{"compound": "tetragonal Au3AsSe4", "space_group": "I-42m, no. 121", "method": "MACE-MPA-0 (machine-learned potential)", "highest Γ-point phonon frequency of the simulation cell [cm-1]": 174.7}
{"compound": "SrCuIn2Ge", "space_group": "I4mm", "method": "r2SCAN", "mean density of states in a window of roughly ±0.2 eV centred on E_F [states/eV per atom]": 0.232}
{"compound": "Al2NP", "space_group": "Pmc21", "system": "at 4 GPa", "method": "HSE06", "computed bandgap [eV]": 1.47}
{"compound": "monoclinic RaS2", "space_group": "C2/c, no. 15", "method": "TASK", "computed minimum direct energy gap [eV]": 2.575}
{"compound": "BSF", "space_group": "R3m", "system": "on the lattice of BSeF", "method": "HSE06+BSE", "binding energy of the lowest zero-momentum exciton [eV]": 0.782, "index of refraction n at a wavelength of 589 nm accounting for electron-hole attraction": 2.216}
{"compound": "monoclinic NiBi2", "space_group": "C2/m, no. 12", "system": "+1.6% strain applied along the [001] axis", "method": "PET-OMat-S (machine-learned potential)", "lowest zone-center optical phonon frequency (negative if imaginary) [cm-1]": 54.55}
{"compound": "trigonal Mg3Ir2ZnSi2", "space_group": "P3m1, no. 156", "method": "r2SCAN+rVV10", "mean density of states in a window of roughly ±0.2 eV centred on E_F [states/eV per atom]": 0.188}
{"compound": "tetragonal Hf3Ru2Pt", "space_group": "P4/mmm, no. 123", "method": "r2SCAN", "atomic volume [Å³/atom]": 17.3}
{"compound": "tetragonal K2TaSBr5", "space_group": "I4mm, no. 107", "method": "r2SCAN", "formation energy [eV per atom]": -1.59}
{"compound": "monoclinic VPt", "space_group": "P21/m, no. 11", "method": "PBEsol", "remark": "doubtful: it relaxed to a cell whose proportions differ from the given one's by over 8%", "lowest zone-center optical phonon frequency (negative if imaginary) [cm-1]": 94.70}
{"compound": "LaAgPb", "space_group": "P63mc", "method": "r2SCAN", "lowest zone-center optical phonon frequency (negative if imaginary) [cm-1]": 64.60}
{"compound": "trigonal PdNi2InSb", "space_group": "P3m1, no. 156", "method": "MACE-MPA-0 (machine-learned potential)", "bulk modulus [GPa]": 111}
{"compound": "Sc2GaS", "space_group": "C2/m", "method": "MACE-MPA-0 (machine-learned potential)", "highest Γ-point phonon frequency of the simulation cell [cm-1]": 311.0}
{"compound": "YZr2Rh3", "space_group": "P4/mmm", "method": "SCAN", "formation energy [eV per atom]": -0.92}
{"compound": "tetragonal YScCu6", "space_group": "P4/mmm, no. 123", "method": "HSE06", "lowest zone-center optical phonon frequency (negative if imaginary) [cm-1]": -50.44}
{"compound": "YZn2Ge2", "space_group": "P-3m1", "method": "MACE-MPA-0 (machine-learned potential)", "C44 [GPa]": 10.50, "Poisson's ratio (Voigt–Reuss–Hill average)": 0.355, "longitudinal wave velocity of the polycrystalline aggregate [km/s]": 4.171, "polycrystalline shear wave velocity [km/s]": 1.976, "Debye characteristic temperature from elastic data [K]": 240.2}